DFT results

r²SCAN+rVV10//rev-vdW-DF2 gives cyclo[C(CHCH3)CHCHCHCHCH]* + * → cyclo[C(CHCH2)CHCHCHCHCH]* + H* over Ru(10-11) (remark: not checked against measurements) a reaction energy (each species adsorbed separately) of -0.67 eV.
r²SCAN+rVV10//rev-vdW-DF2 gives the dissociation of adsorbed MoO(N(CH3)2) into adsorbed MoO and adsorbed N(CH3)2 on Mo(111) (remark: this method puts whole depositions too far uphill) a reaction energy (each species adsorbed separately) of 0.29 eV.